ZnO, sodium-copper pair (Na_Zn–Cu_Zn), charge 0, spin 1, about Cs symmetry, nucleus: Zn with 4 O at 1.95 to 2.04 Å, 3.23 Å from the atom with the most spin, mean of 2 alike | hybrid DFT (HSE06) (remark: the isotropic part lacks core polarization) | ⁶⁷Zn isotropic hyperfine interaction A_iso -3.47 MHz | b(⁶⁷Zn) (hyperfine convention A∥ = a + 2b) -0.50 MHz
gaseous Pt(PF3)2, name: bis(trifluorophosphine)platinum | binary-encounter-Bethe (BEB) theory on G0W0 levels//ωB97X-D3(BJ) (remark: not checked against measurements) | electron-impact TICS at 70 eV 18.4 Å² | electron-impact TICS at 100 eV 18.9 Å² | electron-impact TICS at 200 eV 16.5 Å² | electron-impact TICS at 500 eV 10.5 Å² | electron-impact TICS at 1000 eV 6.58 Å²
clean Al(111), ordered monolayer of the phosphonic acid C12H24F3O3P (R-PO(OH)2 → RPO3H* + ½ H2, R = 12,12,12-trifluorododecyl), 4.15 × 10¹⁴ molecules/cm², 2 per cell | BEEF-vdW on rev-vdW-DF2 geometries (remark: not checked against measurements; a thicker slab binds a little more weakly) | reaction energy per molecule relative to the uncoated surface and gas-phase molecules (negative = favorable) -3.03 eV
HfO2 (space group Pca21), W on Hf's site, charge -3, spin 1/2, about C1 symmetry, nucleus: Hf with 7 O at 2.03 to 2.28 Å, 3.04 Å from the atom with the most spin | PBEsol on HSE06 geometries (remark: hardly checked against measurements for such a metal; the electron may be partly the host's own; the isotropic part lacks core polarization) | A_iso(¹⁷⁷Hf) -7.28 MHz | dipolar ¹⁷⁷Hf hyperfine coupling constant T (A∥ = a_iso + 2T) 1.05 MHz
clean Ir(111), band of the symmetric C-H stretch of CH3 bonded to C (the lower in wavenumber of 2 such; one mode per cell) at the reacting site before the step ZnEt* → Zn* + Et* (earlier: ZnEt2 dissociates at its bond to Et), in-plane cell area of 1.0 nm² | DFT (PBEsol) (remark: not checked against measurements) | out-of-plane IR intensity per cell 1.3 km/mol
vitreous SnO2, one Kr atom, at one cell's bottleneck, in a ring of 5 Sn and 5 O atoms, centred 1.62 Å from the nearest atom of the undisturbed glass, closest contact Kr to O 2.47 Å | rev-vdW-DF2 on r2SCAN+rVV10 geometries (remark: not checked against measurements; a learned potential made the glass; bonds of the glass change) | percolation barrier for permeation through the glass, measured from the free gas 5.11 eV | migration energy E_m (deepest site to the peak of the lowest-barrier path across the glass) 4.62 eV
AlIr (space group Pm-3m, #221), bound Ar–vacancy pair, with the vacancy on the Ir site,, Ar with 8 Al and 6 Ir neighbors | DFT (r2SCAN) (remark: the real crystal is probably full of vacancies, unlike this ideal one) | Bader charge on Ar -0.40 e | Ar Bader volume 14.5 Å3
near-interface Hf-O bond (regular, non-defective) in the HfO2/Ge(001) stack, 1.8 Å into the amorphous HfO2 from interface 1, the upper (001) face of Ge against HfO2, total charge 0, reaction: among the atoms of Hf-O + H2O, a step that breaks Ge-Ge, O-Hf, O-Hf, Hf-O and O-H and forms Ge-O, Hf-O, Hf-O and O-H | DFT (r2SCAN) (remark: one path at one site in one model; an end point may not be fully relaxed; the path dips below its start; not checked against measurements) | reaction energy (negative = exothermic) -0.86 eV
non-crystalline In–Ga–Zn oxide with [In]:[Ga]:[Zn] = 2:1:3, In atom (with a share of the trapped electrons; neighbours O at 2.17, 2.24, 2.27, 2.28 and 2.42 Å; nearest metal Zn at 2.87 Å; 4.22 Å from the defect) at interstitial H (charge -1; as a hydroxyl; nearest metals Zn at 2.3 Å, Zn at 2.4 Å, Ga at 2.7 Å, Zn at 2.9 Å and Ga at 3.0 Å) | DFT (r2SCAN) (remark: not checked against measurements; a learned potential made the glass; it may ionize in a larger cell; metals trap two of the electrons, and in HSE06 such forms are almost never as stable as charge +1; without the cell's charged background, about 0.2 eV higher per unit of positive charge; with the core hole its sign may differ) | initial-state In 1s core-level binding energy shift relative to the In average in the defect-free film -0.04 eV | initial-state In 1s core-level shift (CLS) from the same atom's binding energy in the pristine structure 0.31 eV
amorphous InGaZnO4 with a low mass density of 4.75 g cm⁻³, O atom (of those within 4 Å) whose 1s level changes most at an O vacancy (charge +2) | r2SCAN with half a core hole (remark: such values missed their lab check; a learned potential made the glass; some sites aren't minima in HSE06; some sites include a lasting rearrangement of the glass) | shift in the O K-edge absorption threshold from that of the same atom with no defect, average of 36 sites -0.15 eV | displacement of the oxygen K-edge absorption threshold energy from the same atom's defect-free value, minimum over 36 sites -1.02 eV | shift in the O K-edge onset energy relative to the same atom in the defect-free structure, highest value among 36 sites 0.82 eV | O K-edge onset shift std. dev. (1σ, 36 sites) 0.49 eV | shift in the O K-edge absorption threshold from that of the same atom with no defect, average of the 3 sites with bonds to 2 gallium and 1 zinc atoms 0.24 eV | shift in the O K-edge absorption threshold from that of the same atom with no defect, average of the 5 sites with bonds to 2 indium and 1 gallium atoms -0.43 eV
interstitial O near the interface of amorphous Al2O3 on amorphous InGaZn4O7, 4.4 Å into the amorphous Al2O3 from interface 1, bonded to 3 Al at charge +2, bonded to 4 Al at charge -2 | hybrid DFT (HSE06) (remark: one site in one model; a metastable level; the glass itself may hold the carrier; this method missed its lab check; includes rebonding) | unrelaxed trap level (-1 → -2, initial-state geometry) above the valence band top of amorphous InGaZn4O7 2.92 eV | reorganisation energy released in charge state -2 after vertical charge transition from -1 2.10 eV | mass-weighted structural difference between the equilibrium geometries in charge states -1 and -2 8.2 amu^½ Å
GaN, cadmium-arsenic pair (Cd_Ga–As_N), charge 0, spin 1/2, about Cs symmetry, nucleus: Ga with 4 N at 1.91 to 1.97 Å, 3.31 Å from the atom with the most spin | DD-PBE0 on HSE06 geometries (remark: the isotropic part lacks core polarization) | isotropic hyperfine parameter a(⁶⁹Ga) -10.2 MHz | b(⁶⁹Ga) (axial hf term, A∥ = a + 2b) 0.35 MHz
gaseous TaEtCl3, name: trichloro(ethyl)tantalum | binary-encounter-Bethe (BEB) theory on G0W0 levels//ωB97X-D3(BJ) (remark: not checked against measurements) | ⟨σ_ion v⟩ for Maxwellian electrons at kT_e = 2 eV 6.9e-16 m³/s | ⟨σ_ion v⟩ for Maxwellian electrons at kT_e = 3 eV 4.9e-15 m³/s | ⟨σ_ion v⟩ for Maxwellian electrons at kT_e = 5 eV 3.1e-14 m³/s | ⟨σ_ion v⟩ for Maxwellian electrons at kT_e = 10 eV 1.6e-13 m³/s
hexagonal La2O3 (space group P-3m1, #164), fluorine-aluminum pair (F_O–Al_La), charge 0, spin 1/2, on the O site with 6 La at a mean 2.73 Å, about C1 symmetry, nucleus: Al with 4 O at 1.79 to 1.81 Å, part of the defect, 3.95 Å from the atom with the most spin | hybrid DFT (HSE06) (remark: the cell is far too small for this state; the isotropic part lacks core polarization) | ²⁷Al principal hyperfine constant A_ii (smallest in magnitude) 14.9 MHz | intermediate-magnitude principal value of the ²⁷Al hyperfine tensor 15.1 MHz | largest-magnitude principal value of the ²⁷Al hyperfine tensor 16.1 MHz
gas-phase ion-pair formation e⁻ + Y(OH)(OiPr)2 → Y(OiPr)2⁺ + OH⁻ + e⁻ | r2SCAN-D4//ωB97X-D3(BJ) (remark: not checked against measurements) | thermochemical threshold at 0 K 8.76 eV
surface reaction Ta(CH3)3Cl2_ad → Ta(CH2)(CH3)2Cl2_ad + H_ad on Al-terminated Al3Ta(110) in the presence of 7.2 coadsorbed Cl per nm², in-plane cell area 1.4 nm² | harmonic transition-state theory on rev-vdW-DF2 (remark: this method missed its lab check on clean surfaces' barriers; the surface itself rearranges; the layer rearranges into a lower form than its reference; the layer has a lower arrangement that the search missed; counts from the reactant's rearranged layer; may include a further rebuilding of the surface; a lower path may have been missed; may be too fast, as any rise to the separated fragments isn't counted) | base-10 logarithm of the forward reaction rate constant in s⁻¹ at 200 °C -3.2 | base-10 logarithm of the forward reaction rate constant in s⁻¹ at 300 °C -0.4 | base-10 logarithm of the forward reaction rate constant in s⁻¹ at 400 °C 1.6